{"formula": "Y2(CN2)3", "sg": "No. 167", "xc": "r2SCAN+rVV10", "net magnetic moment μ [μ_B/atom]": 0.00}
{"formula": "Ga35AlN36", "sg": "No. 156", "xc": "r2SCANh", "net magnetic moment μ [μ_B/atom]": 0.00}
{"formula": "Sc2C", "sg": "No. 164", "xc": "r2SCAN+D4", "net magnetic moment μ [μ_B/atom]": 0.00}
{"formula": "Ag2SbSe3", "sg": "No. 62", "xc": "r2SCAN+rVV10", "net magnetic moment μ [μ_B/atom]": 0.00}
{"formula": "Ce3Pd4Si4", "sg": "No. 71", "xc": "r²SCAN", "net magnetic moment μ [μ_B/atom]": 0.00}
{"formula": "Ni6CuAl", "sg": "No. 123", "xc": "r2SCAN+rVV10", "net magnetic moment μ [μ_B/atom]": 0.36}
{"formula": "Mn3N", "sg": "No. 182", "xc": "r²SCAN", "net magnetic moment μ [μ_B/atom]": 0.00}
{"formula": "IrSb7Te16F48", "sg": "No. 1", "xc": "r2SCAN+rVV10", "remark": "the magnetic order is undecided", "net magnetic moment μ [μ_B/atom]": 0.03}
{"formula": "Mg8Hg3ZnSe12", "sg": "No. 1", "xc": "HSEsol", "net magnetic moment μ [μ_B/atom]": 0.00}
{"formula": "ZrMoO4", "sg": "P-1", "xc": "r2SCAN+rVV10", "net magnetic moment μ [μ_B/atom]": 0.00}
{"formula": "Bi7PdSb24S48", "sg": "P1", "xc": "r2SCAN+rVV10", "remark": "the magnetic order is undecided", "net magnetic moment μ [μ_B/atom]": 0.01}
{"formula": "Cs4OsO4", "sg": "C2/m", "xc": "r²SCAN", "net magnetic moment μ [μ_B/atom]": 0.00}